Calculated properties

Fe<sub>2</sub>Al in P-3m1 by DFT (PBEsol) → magnetocrystalline anisotropy per volume (positive for an easy axis) -0.845 MJ/m³, orbital moment of the most magnetic element 0.040 μB, Poisson's ratio (Hill average) 0.292, longitudinal speed of sound in a polycrystal 6.561 km/s, transverse speed of sound in a polycrystal 3.558 km/s, elastic Debye temperature 519.4 K